## Sn2HgO2Cl2 (space group C2/m)
rVV10 results
formation energy: -1.13 eV/atom